First-principles data

DFT-r2SCAN run on LuPtAl (space group Pnma) finished: ΔEf = -1.3 eV atom⁻¹
r2SCAN+rVV10 run on hexagonal indium aluminum oxide (InAlO₃) (space group P6₃/mmc) finished: ΔEf = -2.6 eV atom⁻¹
DFT-r2SCAN run on orthorhombic gadolinium chromium boride (GdCrB₄) (space group Pbam) finished: ΔEf = -0.7 eV atom⁻¹
r2SCAN+rVV10 run on monoclinic SbAsSe₃ (space group P2₁/c) finished: ΔEf = -0.2 eV atom⁻¹
DFT-r2SCAN run on scheelite-type calcium selenate finished: ΔEf = -1.8 eV atom⁻¹; vs observed: CaSeO4 (phase not stated): formation enthalpy -1112.1 kJ/mol (powder, 298 K, solution calorimetry)
r2SCAN+rVV10 run on MgHgS2 (space group P-4m2) finished: ΔEf = -0.9 eV atom⁻¹
DFT-r2SCAN run on rhombohedral intermetallic Mn₂Fe₅Al (space group R3̄m) finished: ΔEf = 0.0 eV atom⁻¹
DFT-r2SCAN run on orthorhombic Hf₃BN₂ (space group Immm) finished: ΔEf = -1.6 eV atom⁻¹